First-principles data

Crystal	Case	Theory	Remark	Result
antiparallel bilayer of GaSe-type AlSe on PtSe2 sliding from AbC AccA to AbC BaaB stacking	registry given bottom first, anions in caps, strained to a shared lattice constant a	r2SCAN+rVV10	not checked against measurements	sliding barrier (out of AbC BaaB stacking) 16.88 meV per unit cell; sliding barrier per area (out of AbC BaaB stacking) 1.413 meV/Å²; sliding barrier (out of AbC AccA stacking) 14.32 meV per unit cell; peak interlayer shear stress (out of AbC BaaB stacking) 320 MPa
parallel bilayer WSi$_2$N$_4$, AbBcBbA BcCaCcB → AbBcBbA CaAbAaC sliding	at 2 GPa vertical pressure, sites listed from the bottom up, capitals for anions	rev-vdW-DF2	not checked against measurements; this method probably binds layers somewhat too strongly	sliding barrier 18.83 meV per unit cell; sliding barrier per area 2.570 meV/Å²
Al$_2$Te$_3$ bilayer (α-In$_2$Se$_3$ type) with the upper layer fourfold side down on the lower layer fourfold side up, sliding from AcBbA BcCaB to AcBbA CaAbC	stacking notation starts at the bottom, capitals mark anions	r2SCAN+rVV10	not checked against measurements; a change to the β form may be easier than sliding	sliding barrier 17.07 meV per unit cell; sliding barrier per area 1.181 meV/Å²
a bilayer of HfSSe (S-Hf-Se from the bottom) sliding from AbC AcB to AbC BaC stacking	sites lettered from the bottom, anions in capitals	r2SCAN+rVV10	not checked against measurements	sliding barrier (out of AbC AcB stacking) 10.92 meV per unit cell; peak interlayer shear stress (out of AbC BaC stacking) 266 MPa
a bilayer of ZrSSe (S-Zr-Se from the bottom) sliding from AbC AbC to AbC BcA stacking	sites lettered from the bottom, anions in capitals	r2SCAN+rVV10	not checked against measurements	sliding barrier (out of AbC BcA stacking) 4.08 meV per unit cell; peak interlayer shear stress (out of AbC AbC stacking) 432 MPa
a parallel bilayer of GaS sliding from AbbA BccB to AbbA CaaC stacking	under a vertical pressure of 2 GPa, sites lettered from the bottom, anions in capitals	optB86b-vdW	not checked against measurements; this method probably binds layers somewhat too strongly	sliding barrier 28.59 meV per unit cell; sliding barrier per area 2.558 meV/Å²